Simulation summary

Crystal, Case, Functional, Remark, Vertical photoionization energy (hole release from charge -1) [eV]
m-ZrO2, "Zn incorporated on the Zr sublattice, M_tot = 1 μ_B at q = -1, M_tot = 0 μ_B at q = -2", r²SCAN, one charge is never the lowest (negative U); the host also self-traps holes; such energies were too low in their lab check, 1.51